Ir(111) surface carrying 3.9 adsorbed fluorine atoms per nm², with no termination before adsorption, in-plane supercell area: 0.76 nm2 by r2SCAN+rVV10 (remark: this method missed its lab check on level shifts) => work function Φ 6.82 eV, shift in work function (ΔΦ) caused by the surface modification 1.17 eV